At the PBE0 level, calcium magnesium selenide (CaMg$_{5}$Se$_{6}$) [C2/m] shows a calculated band gap of 3.73 eV.